crystal & case & theory & breaking Ru-C bond distance at the TS [Å] & rigid-slab imaginary frequency at the first-order saddle point, given as a positive number [1/cm] & transition-state net Bader charge of the adsorbate [e] & ZPE correction to the forward barrier [eV] \\
\hline
reaction Ru(C2H5)Cp(CO)2* → RuCp(CO)2* + C2H5* on Ru(0001) precovered with 1.9 (Cp) per nm² & 1.59 nm² cell & rev-vdW-DF2 & 2.54 & 341 & -1.19 & -0.09 \\